DFT-LDA gives the (11-20) facet of wurtzite BN (7.6 Å film) an ionization potential (IP) of 6.9 eV. GGA-PBE gives a free-standing 2D crystal of ordered Hf0.5Zr0.5S2 (C2/m) (1 layer) an ionization potential (IP) of 6.4 eV. GGA-PBE predicts that the (100) surface of TiMoN (I-4m2) (8.5 Å film) has a surface formation energy of 1.8 J m⁻². DFT-LDA predicts that neutral V_P in AlPO4 (I-4) (under -1% of biaxial strain in the (001) plane, 48-atom cell) has a total spin magnetic moment of the cell of 5 μB and a maximum atom-resolved spin moment of 1.206 μB. HSE06@PBE gives the (010) facet of ordered Sn0.2Ge0.8Se0.4Te0.6 (Cm) (4.1 Å film) an ionization potential (IP) of 4.8 eV. GGA-PBE predicts that intermetallic TaRu2Al (P4/mmm) has an incompressibility of 230 GPa. GGA-PBE predicts that a free-standing 2D crystal of Bi3SbSeSTe4 (remark: doubtful) has an ionization potential (IP) of 5.3 eV. DFT-LDA gives a sheet of CdBiO2Cl (P21/m) (2 layers) a cleavage energy of 0.9 J m⁻².